* wet chemical oxidation of the Si-Ge bond in SiGe (cluster model Si(OH)3-GeH3) by HO2⁻ in water, with 3 extra water molecules treated explicitly, 1 mol L⁻¹ etchant, oxidation via a multistep mechanism: ωB97M-V/SMD//B3LYP-D4 (remark: this method missed its lab check) relative Gibbs energy of the pre-reactive complex (25 °C, separated reactants as zero) -18.7 kJ mol⁻¹, Gibbs energy of activation Δ‡G for TS1 measured from the isolated reactants (formation of the Si-O bond, 25 °C) 17.7 kJ mol⁻¹, ΔG_IM relative to the sum of the isolated reactants (adduct intermediate, T = 25 °C) -1.5 kJ mol⁻¹, relative Gibbs energy of TS2 at 25 °C (forming Ge–O, breaking Si–Ge and O–O, transferring H, separated reactants = 0) 20.6 kJ mol⁻¹, ΔG_PC relative to isolated reactants (T = 25 °C) -472.0 kJ mol⁻¹
* the aqueous cleavage of the Ga-P bond of Ga(OH)2(H2O)-PH2 (a cluster model of GaP) by HF, no further explicit waters, etchant at 1 mol/L, a path on which the metal first binds the new group: r²SCAN-D4/SMD//B3LYP-D4 (remark: this method missed its lab check; includes the metal's uptake of water; the metal may hold too few waters) relative Gibbs energy of the pre-reactive complex (25 °C, separated reactants as zero) -23.3 kJ mol⁻¹, ΔG at 25 °C from the separated reactants to the first transition state (Ga–F bond formation with hydrogen transfer) 9.0 kJ mol⁻¹, Gibbs free energy of the first intermediate (bond intact, new non-water ligand on the metal) relative to the separated reactants at 25 °C -46.6 kJ mol⁻¹, free energy of the second transition state (2 hydrogen transfers) with respect to the isolated reactants at 25 °C 16.4 kJ mol⁻¹, G_rel of intermediate 2 after coordination of a new non-water ligand to the metal and before bond cleavage (25 °C, reference: separated reactants) -30.8 kJ mol⁻¹, Gibbs energy ΔG of the Ga–P bond-breaking transition state TS3 at 25 °C referenced to infinitely separated reactants -5.0 kJ mol⁻¹
* Al–Sb bond cleavage in Al(OH)2(H2O)-SbH2 (a cluster model of AlSb) by HCl in aqueous solution, 3 additional explicit water molecules, 1 M preassociated etchant, incoming ligand binds to the metal first: ωB97M-V/SMD//B3LYP-D4 (remark: this method missed its lab check; includes the metal's uptake of water; the metal may hold too few waters) relative Gibbs energy of the pre-reactive complex (25 °C, separated reactants as zero) -16.2 kJ mol⁻¹, Gibbs energy of activation Δ‡G for TS1 measured from the isolated reactants (formation of the Al-Cl bond, 25 °C) -7.6 kJ mol⁻¹, Gibbs free energy of the first intermediate (bond intact, new non-water ligand on the metal) relative to the separated reactants at 25 °C -25.9 kJ mol⁻¹, Gibbs energy at 25 °C of the second transition state, where the aluminum–antimony bond breaks, referenced to infinitely separated reactants 6.1 kJ mol⁻¹, Gibbs energy of the second intermediate relative to the separated reactants (with the bond broken and a new group other than water on the metal, 25 °C) -8.2 kJ/mol, ΔG(TS3, H transfer) vs. separated reactants at 25 °C -6.0 kJ mol⁻¹
* oxidation of the Si–H bond in the silicon cluster model Si(SiH3)2F–H by aqueous H2O2, with 3 extra water molecules treated explicitly, 1 mol L⁻¹ etchant, oxidation via a multistep mechanism: r²SCAN-D4/SMD//B3LYP-D4 (remark: this method missed its lab check) relative Gibbs energy of the pre-reactive complex (25 °C, separated reactants as zero) 22.0 kJ mol⁻¹, ΔG_IM relative to the sum of the isolated reactants (adduct intermediate, T = 25 °C) 31.8 kJ mol⁻¹, Gibbs free energy of TS2 (H–O bond formation, Si–H and O–O bond cleavage) relative to the separated reactants at 25 °C 62.1 kJ mol⁻¹, ΔG_PC relative to isolated reactants (T = 25 °C) -419.5 kJ mol⁻¹
* the aqueous cleavage of the Si-Br bond of SiH(SiH3)2-Br (a cluster model of silicon after a halogen's etch) by OH⁻, 3 further explicit waters, etchant at 1 mol/L, direct path with no adduct: ωB97M-V/C-PCM//B3LYP-D4 (remark: this method missed its lab check) relative Gibbs energy of the pre-reactive complex (25 °C, separated reactants as zero) 36.7 kJ mol⁻¹, ΔG_PC relative to isolated reactants (T = 25 °C) -105.9 kJ mol⁻¹
* the aqueous cleavage of the Ge-H bond of GeH3-H by HF2⁻, 3 further explicit waters, etchant at 1 mol/L, direct path with no adduct: LC-ωPBE-D3(BJ)/SMD//B3LYP-D4 (remark: this method missed its lab check) relative Gibbs energy of the pre-reactive complex (25 °C, separated reactants as zero) 27.2 kJ mol⁻¹, free energy change at 25 °C from the separate reactants to the transition state for Ge-F bond making, Ge-H bond breaking and H transfer 134.2 kJ mol⁻¹, ΔG_PC relative to isolated reactants (T = 25 °C) 21.0 kJ mol⁻¹
* the aqueous cleavage of the Ga-O bond of Ga(OH)2(H2O)-OZn(OH)(H2O)2 (a cluster model of an oxide of In, Ga, Zn or Sn, such as IGZO or ITO) by acid hydrolysis with H3O⁺, 3 further explicit waters, etchant at 1 mol/L, hydrolysis: r²SCAN-D4/SMD//B3LYP-D4 (remark: this method missed its lab check; includes the metal's uptake of water; the metal may hold too few waters; forms with a further bridge, which can be much lower, were left out) relative Gibbs energy of the pre-reactive complex (25 °C, separated reactants as zero) -49.2 kJ mol⁻¹, ΔG_TS relative to the free reactants for Ga–O bond scission at 25 °C 14.9 kJ mol⁻¹, ΔG_PC relative to isolated reactants (T = 25 °C) -37.6 kJ mol⁻¹
* aqueous In-N scission with the HF/H3O⁺ pair as the etchant (In(OH)F(H2O)-NHIn(OH)2(H2O) cluster for InN), 3 additional explicit water molecules, 1 M preassociated etchant, incoming ligand binds to the metal first: ωB97M-V/C-PCM//B3LYP-D4 (remark: this method missed its lab check; includes the metal's uptake of water; the metal may hold too few waters; forms with a further bridge, which can be much lower, were left out) relative Gibbs energy of the pre-reactive complex (25 °C, separated reactants as zero) -115.8 kJ mol⁻¹, Gibbs energy of activation Δ‡G for TS1 measured from the isolated reactants (formation of the In-F bond, 25 °C) -106.2 kJ mol⁻¹, Gibbs free energy of the intermediate (bond intact, new non-water ligand on the metal) relative to the separated reactants at 25 °C -154.5 kJ mol⁻¹, ΔG_TS2 (In-N breaking + H transfer, T = 25 °C, relative to the free reactants) -68.6 kJ mol⁻¹, ΔG_PC relative to isolated reactants (T = 25 °C) -157.1 kJ mol⁻¹
* aqueous cleavage of the Si-As bond of Si(OH)3-AsH2 (a cluster model of arsenic-doped silicon) by HF2⁻, associative attack at 1 molar etchant, with 3 more water molecules included explicitly: ωB97M-V/C-PCM//B3LYP-D4 (remark: this method missed its lab check) relative Gibbs energy of the pre-reactive complex (25 °C, separated reactants as zero) 6.6 kJ mol⁻¹, Gibbs energy of activation Δ‡G for TS1 measured from the isolated reactants (formation of the Si-F bond, 25 °C) 62.1 kJ mol⁻¹, Gibbs free energy of the first intermediate (adduct) relative to the separated reactants at 25 °C 27.8 kJ mol⁻¹, free energy of intermediate 2, with the bond cleaved and a new group on the centre, relative to the isolated reactants at 25 °C 5.9 kJ mol⁻¹, ΔG_PC relative to isolated reactants (T = 25 °C) -84.2 kJ mol⁻¹
* the aqueous cleavage of the Ge-O bond of GeF3-OSiH3 (a cluster model of SiGe's oxide) by OH⁻, 3 further explicit waters, etchant at 1 mol/L, associative path: ωB97M-V/C-PCM//B3LYP-D4 (remark: this method missed its lab check) relative Gibbs energy of the pre-reactive complex (25 °C, separated reactants as zero) 45.5 kJ mol⁻¹, Gibbs free energy of the first intermediate (adduct) relative to the separated reactants at 25 °C -130.8 kJ mol⁻¹, ΔG(separated reactants → transition state 2) for forming the Ge–O bond at 25 °C -118.3 kJ mol⁻¹, Gibbs free energy of the second intermediate (adduct) relative to the separated reactants at 25 °C -133.4 kJ mol⁻¹, ΔG(TS3, 2 H transfers) vs. separated reactants at 25 °C -100.0 kJ mol⁻¹, Int3 adduct free energy vs. free reactants (25 °C) -114.5 kJ mol⁻¹
* the aqueous oxidation of the Ge-Si bond of Ge(SiH3)(OH)2-SiH3 (a cluster model of SiGe) by HO2⁻, 2 further explicit waters, etchant at 1 mol/L, multistep oxidation: ωB97M-V/SMD//B3LYP-D4 (remark: this method missed its lab check) relative Gibbs energy of the pre-reactive complex (25 °C, separated reactants as zero) 20.6 kJ mol⁻¹, Gibbs energy of activation Δ‡G for TS1 measured from the isolated reactants (formation of the Ge-O bond, 25 °C) 22.6 kJ mol⁻¹, Gibbs free energy of the first intermediate (adduct) relative to the separated reactants at 25 °C 15.9 kJ mol⁻¹, Gibbs energy of the second transition state relative to the separated reactants (Si-O forms and Ge-O breaks, 25 °C) 32.2 kJ/mol, Gibbs energy of the second intermediate relative to the separated reactants (with the bond whole, 25 °C) -0.6 kJ/mol, Gibbs energy ΔG of the Ge–Si bond-breaking transition state TS3 at 25 °C referenced to infinitely separated reactants 20.9 kJ mol⁻¹
* Si–O bond cleavage in Si(OSiH3)F2-OSiH3 (a cluster model of SiO2) by NH3 in aqueous solution, associative attack at 1 molar etchant, with 3 more water molecules included explicitly: PBE0-D3(BJ)/SMD//B3LYP-D4 (remark: this method missed its lab check) relative Gibbs energy of the pre-reactive complex (25 °C, separated reactants as zero) 35.6 kJ mol⁻¹, Gibbs energy of activation Δ‡G for TS1 measured from the isolated reactants (formation of the Si-N bond, 25 °C) 52.1 kJ mol⁻¹, Gibbs free energy of the first intermediate (adduct) relative to the separated reactants at 25 °C 18.5 kJ mol⁻¹, ΔG(separated reactants → transition state 2) for forming the Si–O bond at 25 °C 44.1 kJ mol⁻¹, Gibbs free energy of the second intermediate (adduct) relative to the separated reactants at 25 °C 27.7 kJ mol⁻¹, ΔG(TS3, 3 H transfers) vs. separated reactants at 25 °C 48.9 kJ mol⁻¹
* the aqueous oxidation of the Si-Si bond of Si(SiH3)2(OH)-SiH3 (a cluster model of silicon) by HO2⁻, 2 further explicit waters, etchant at 1 mol/L, multistep oxidation: LC-ωPBE-D3(BJ)/SMD//B3LYP-D4 (remark: this method missed its lab check) relative Gibbs energy of the pre-reactive complex (25 °C, separated reactants as zero) -0.9 kJ mol⁻¹, Gibbs energy of activation Δ‡G for TS1 measured from the isolated reactants (formation of the Si-O bond, 25 °C) 26.6 kJ mol⁻¹, ΔG_IM relative to the sum of the isolated reactants (adduct intermediate, T = 25 °C) 30.1 kJ mol⁻¹, Gibbs energy at 25 °C of the second activated complex (formation of Si–O, scission of Si–Si and O–O, transfer of hydrogen) taking the separated reactants as zero 42.4 kJ mol⁻¹, ΔG_PC relative to isolated reactants (T = 25 °C) -519.8 kJ mol⁻¹
* HF-assisted hydrolysis of the Si–O bond in the SiO2 cluster model SiF3-OSi(OH)3 in aqueous solution, associative attack at 1 molar etchant, with 3 more water molecules included explicitly: ωB97M-V/C-PCM//B3LYP-D4 (remark: this method missed its lab check) relative Gibbs energy of the pre-reactive complex (25 °C, separated reactants as zero) 29.7 kJ mol⁻¹, ΔG at 25 °C from the separated reactants to the first transition state (Si–O bond formation with hydrogen transfer) 36.8 kJ mol⁻¹, Gibbs free energy of the first intermediate (adduct) relative to the separated reactants at 25 °C 24.0 kJ mol⁻¹, Gibbs free energy of the second intermediate (adduct) relative to the separated reactants at 25 °C 28.1 kJ mol⁻¹, Int3 adduct free energy vs. free reactants (25 °C) 42.5 kJ mol⁻¹, fourth transition-state free energy with respect to infinitely separated reactants (silicon–oxygen bond cleavage, 25 °C) 54.8 kJ mol⁻¹
* the aqueous cleavage of the Ge-Si bond of GeH(SiH3)2-SiH3 (a cluster model of SiGe) by HF, 3 further explicit waters, etchant at 1 mol/L, direct path with no adduct: ωB97M-V/SMD//B3LYP-D4 (remark: this method missed its lab check) relative Gibbs energy of the pre-reactive complex (25 °C, separated reactants as zero) 32.5 kJ mol⁻¹, relative Gibbs energy of the TS at 25 °C (Ge-F formation, Ge-Si cleavage and 4 H transfers, separated reactants = 0) 187.2 kJ mol⁻¹, ΔG_PC relative to isolated reactants (T = 25 °C) 22.7 kJ mol⁻¹
* aqueous etch step in which acetic acid breaks the In-P bond of the InP model cluster In(OH)2(H2O)-PH2, 3 extra explicit H2O, [etchant] = 1 M, incoming ligand coordinates to the metal first: PBE0-D3(BJ)/SMD//B3LYP-D4 (remark: this method missed its lab check; includes the metal's uptake of water; the metal may hold too few waters) relative Gibbs energy of the pre-reactive complex (25 °C, separated reactants as zero) -25.2 kJ mol⁻¹, Gibbs energy of the first transition state relative to the separated reactants (2 In-O bonds form, 25 °C) 32.8 kJ/mol, Gibbs free energy of the first intermediate (bond intact, new non-water ligand on the metal) relative to the separated reactants at 25 °C -48.6 kJ mol⁻¹, free energy of the second transition state (3 hydrogen transfers) with respect to the isolated reactants at 25 °C 41.2 kJ mol⁻¹, G_rel of intermediate 2 after coordination of a new non-water ligand to the metal and before bond cleavage (25 °C, reference: separated reactants) 1.5 kJ mol⁻¹, Gibbs energy ΔG of the In–O bond-breaking transition state TS3 at 25 °C referenced to infinitely separated reactants 9.8 kJ mol⁻¹